| crystal | space group | system | functional | remark | classical energy barrier to three-dimensional migration (no ZPE) [eV] | activation energy for three-dimensional migration including r2SCAN zero-point energy [eV] |
|---|---|---|---|---|---|---|
| tetragonal Ta4N5 | I4/m | B_i migration | RPBE on rescaled r2SCAN geometries | not checked against measurements; the barrier for three-dimensional diffusion is at rougher settings; one hop wasn't confirmed by a DFT saddle, so a barrier may be higher; a lower path may have been missed | 3.17 | 3.14 |